Computed values

CuAlSiTe4 (space group I-4), gap: HSE06, wavelength: 589, thickness: 500
functional: r2SCAN+rVV10 with independent particles and HSE06's gap
spread in the absorption edge across light polarizations: 0.18 eV
abs. coeff. (589 nm): 11.19 per μm
theoretical maximum solar cell efficiency for a film 500 nm thick: 22.9 %
electronic contribution to the relative permittivity at the independent-particle level: 9.21

Rb2CaMgCl6 (space group I4/m), gap: HSE06, wavelength: 589, thickness: 500
functional: r2SCAN with independent particles and HSE06's gap
spread in the absorption edge across light polarizations: 0.03 eV
abs. coeff. (589 nm): 0.00 per μm
electronic contribution to the relative permittivity at the independent-particle level: 2.76
Abbe coefficient: 48.8

K2ZnO2 (space group Ibam), gap: HSE06, wavelength: 589, thickness: 500
functional: r2SCAN with independent particles and HSE06's gap
spread in the absorption edge across light polarizations: 0.27 eV
abs. coeff. (589 nm): 0.00 per μm
theoretical maximum solar cell efficiency for a film 500 nm thick: 0.3 %
electronic contribution to the relative permittivity at the independent-particle level: 2.99
Abbe coefficient: 27.0

periclase (magnesium oxide), gap: G0W0, wavelength: 589, thickness: 500
functional: r2SCAN with independent particles and G0W0's gap
spread in the absorption edge across light polarizations: 0.00 eV
abs. coeff. (589 nm): 0.00 per μm
electronic contribution to the relative permittivity at the independent-particle level: 2.65
Abbe coefficient: 90.9
experiment: electronic permittivity 2.95 (square of refractive index)

NaBiO3 (space group Cmcm), gap: HSE06, wavelength: 589, thickness: 500
functional: r2SCAN with independent particles and HSE06's gap
spread in the absorption edge across light polarizations: 0.27 eV
abs. coeff. (589 nm): 1.06 per μm
theoretical maximum solar cell efficiency for a film 500 nm thick: 18.2 %
electronic contribution to the relative permittivity at the independent-particle level: 4.58